Calculated properties

* Sr$_4$Au$_5$Ge$_3$ (Cm): SOGGA mean density of states in a window of roughly ±0.4 eV centred on E$_F$ 0.349 states/eV per atom
* Au9AgIn2 (P4/mmm): HSE06 mean density of states in a window of roughly ±0.4 eV centred on E$_F$ 0.259 states/eV per atom
* Sc8As3Te4S (R-3m), neutral Te-on-As antisite, 32-atom cell: HSE06 mean density of states in a window of roughly ±0.4 eV centred on E$_F$ 0.371 states/eV per atom
* ThAsS (P4/nmm), neutral As vacancy (V$_{As}$), calculated in a cell of 24 atoms: LDA (remark: doubtful) mean density of states in a window of roughly ±0.4 eV centred on E$_F$ 0.435 states/eV per atom